DFT results

compound; space group; system; theory; computed band gap [eV]; lab value
Bi2 O5 Ti1; Cmc21; -; HSE06; 4.04; -
Ni1 Rb2 S4 Ta1; C2/c; -; HSE06; 2.56; -
B2 Ca2 O7 Si1; P-421m; -; DD-r2SCANH; 9.67; -
chalcopyrite AgAlTe2; -; start: r²SCAN; GW (G0W0 from r2SCAN); 2.31; band gap 2.2 eV (chalcopyrite)